Crystal & Symmetry & Method & Result \\
\hline
Ag1 Al6 Ca1 & P4/mmm, tetragonal & PET-OMat-S (machine-learned potential) & modulus of rigidity (Hill average) 23.85 GPa; Hill Young's modulus E_H 63.53 GPa; elastic stiffness c11 88.34 GPa; elastic stiffness c12 35.97 GPa; elastic stiffness c13 58.23 GPa; elastic stiffness c33 97.45 GPa \\
Ag1 Cl6 Fr2 In1 & Fm-3m, cubic & PET-MAD-S 1.6 (machine-learned potential) & modulus of rigidity (Hill average) 16.22 GPa; Hill Young's modulus E_H 41.61 GPa; elastic stiffness c11 57.22 GPa; elastic stiffness c12 19.35 GPa; elastic stiffness c44 14.62 GPa; ν (Hill average) 0.283 \\